Simulation summary

Q: What does r²SCAN give for grain boundary diffusion of Pd along the Σ5 (210)[001] symmetric tilt grain boundary in fcc Rh (remark: this method missed its lab check)?
A: The ΔE for moving the solute from its most stable bulk Rh site to the segregation site (negative = downhill) is -0.42 eV.